DFT results

When Co4CuAl3 (R-3m) is calculated with SevenNet-l3i5 (machine-learned potential) (remark: without LO-TO splitting), the highest Γ-point phonon frequency is 350 cm^-1.

When PbMg2ZnSe4 (Pm) is calculated with SevenNet-l3i5 (machine-learned potential) (remark: without LO-TO splitting), the highest Γ-point phonon frequency is 261 cm^-1.

We ran PBEsol+D3 on tetragonal ordered LiBr$_{0.5}$I$_{0.5}$ (No. 123) (remark: without LO-TO splitting) and found that its highest Γ-point phonon frequency is 315 cm^-1.

When rhombohedral Ga$_6$AsSb$_5$ (No. 146) is calculated with PET-OMAD-S (machine-learned potential) (remark: without LO-TO splitting), the highest Γ-point phonon frequency is 230 cm^-1.

When tetragonal BeCaO$_2$ (No. 122) is calculated with PBEsol (remark: without LO-TO splitting), the highest Γ-point phonon frequency is 689 cm^-1.

We ran EAM (force field) on hexagonal Co$_5$Al (No. 189) (remark: without LO-TO splitting) and found that its highest Γ-point phonon frequency is 391 cm^-1.

When monoclinic Pd$_2$Cu$_3$Au$_3$ (No. 10) is calculated with MACE-MPA-0 (machine-learned potential) (remark: without LO-TO splitting), the highest Γ-point phonon frequency is 213 cm^-1.

We ran MACE-MPA-0 (machine-learned potential) on cubic Hf$_4$Ir$_3$RhPt$_4$Zn$_4$ (No. 215) (remark: without LO-TO splitting) and found that its highest Γ-point phonon frequency is 182 cm^-1.

When hexagonal Nb$_6$CuP$_2$ (No. 189) is calculated with PBEsol (remark: without LO-TO splitting), the highest Γ-point phonon frequency is 367 cm^-1.

We ran HSE06 on tetragonal Al$_8$Pb (No. 139) (remark: without LO-TO splitting) and found that its highest Γ-point phonon frequency is 283 cm^-1.

We ran SevenNet-0 (machine-learned potential) on orthorhombic HfCuGa$_2$ (No. 63) (remark: without LO-TO splitting) and found that its highest Γ-point phonon frequency is 261 cm^-1.

When Cu4Ag2Al9 (C2/m) is calculated with PET-MAD-S 1.6 (machine-learned potential) (remark: without LO-TO splitting), the highest Γ-point phonon frequency is 339 cm^-1.

When rhombohedral YNiAl$_4$Si$_2$ (No. 166) is calculated with PBEsol (remark: without LO-TO splitting), the highest Γ-point phonon frequency is 368 cm^-1.

When trigonal SrMoTeO$_6$ (No. 149) is calculated with r²SCAN (remark: without LO-TO splitting), the highest Γ-point phonon frequency is 703 cm^-1.

We ran PET-OMat-S (machine-learned potential) on tetragonal Ta$_4$AlW$_5$ (No. 123) (remark: without LO-TO splitting) and found that its highest Γ-point phonon frequency is 334 cm^-1.

When tetragonal Sr$_2$TaO$_4$ (No. 139) is calculated with PBEsol (remark: without LO-TO splitting), the highest Γ-point phonon frequency is 649 cm^-1.

When AgPS3 (Immm) is calculated with PET-OMat-S (machine-learned potential) (remark: without LO-TO splitting), the highest Γ-point phonon frequency is 613 cm^-1.

When Zr5Ge (P-62m) is calculated with PBEsol (remark: without LO-TO splitting), the highest Γ-point phonon frequency is 198 cm^-1.

When tetragonal CuCo$_2$Ni (No. 119) is calculated with LDA (remark: without LO-TO splitting), the highest Γ-point phonon frequency is 292 cm^-1.

When monoclinic ordered Sn$_{1.5}$Ge$_{2.5}$Pb$_3$ (No. 8) is calculated with PET-MAD-S 1.6 (machine-learned potential) (remark: without LO-TO splitting), the highest Γ-point phonon frequency is 239 cm^-1.

We ran MACE-MPA-0+D3(BJ) (machine-learned potential) on trigonal Hf$_2$Zr$_2$S$_7$Se (No. 156) (remark: without LO-TO splitting) and found that its highest Γ-point phonon frequency is 329 cm^-1.

We ran vdW-DF on cubic MoF$_6$ (No. 229) (under 6 GPa) (remark: without LO-TO splitting) and found that its highest Γ-point phonon frequency is 773 cm^-1.

We ran r2SCAN+D3(BJ) on tetragonal CHN (No. 107) (under 2 GPa) (remark: without LO-TO splitting) and found that its highest Γ-point phonon frequency is 3189 cm^-1.

When C2H8Cl2N4S2Zn (P-1) is calculated with rVV10 (remark: without LO-TO splitting), the highest Γ-point phonon frequency is 3540 cm^-1.

When cubic Ru$_5$Co$_3$ (No. 229) is calculated with PET-OMat-S (machine-learned potential) (remark: without LO-TO splitting), the highest Γ-point phonon frequency is 244 cm^-1.

We ran EAM (force field) on monoclinic Pt$_4$NiCu$_5$ (No. 12) (remark: without LO-TO splitting) and found that its highest Γ-point phonon frequency is 254 cm^-1.

We ran PBEsol on tetragonal FeRh$_2$Ag (No. 123) (remark: not the ground state; without LO-TO splitting) and found that its highest Γ-point phonon frequency is 278 cm^-1.

We ran PET-OMat-S (machine-learned potential) on monoclinic Co$_3$Ni$_4$Pd (No. 10) (remark: without LO-TO splitting) and found that its highest Γ-point phonon frequency is 265 cm^-1.

When trigonal CoAuCuIn$_3$ (No. 164) is calculated with MACE-MPA-0 (machine-learned potential) (remark: without LO-TO splitting), the highest Γ-point phonon frequency is 210 cm^-1.

When CoPb2 (C2/m) is calculated with PBEsol (remark: without LO-TO splitting), the highest Γ-point phonon frequency is 191 cm^-1.

We ran PBEsol on orthorhombic InAlPAs (No. 25) (under 1.5 GPa) (remark: without LO-TO splitting) and found that its highest Γ-point phonon frequency is 413 cm^-1.

We ran PBEsol on rhombohedral LaPdCuCd (No. 160) (remark: without LO-TO splitting) and found that its highest Γ-point phonon frequency is 177 cm^-1.